- orthorhombic BaIn₂Te₂Se₂ in #66: r2SCAN+rVV10 valence-band separation Ev1 − Ev2 0.09 eV
- Ni8BP2 in C2/m: DFT (r2SCAN) lightness in the CIE L*a*b* color space 77, a* (CIELAB colour) 2, CIELAB b* 2, CIELAB chroma C* 2
- Bi2Te2O7 in C2/m: DFT (r2SCAN) conduction-band effective mass 0.75 m_0
- Ca2PdGa12 in P4/mmm: DFT (r2SCAN) N_3d(EF) of Ca in states/(eV·Ca atom) 0.26, N_4d(EF) of Pd in states/(eV·Pd atom) 0.071, N_4s(EF) of Ga in states/(eV·Ga atom) 0.040, N_4p(EF) of Ga in states/(eV·Ga atom) 0.21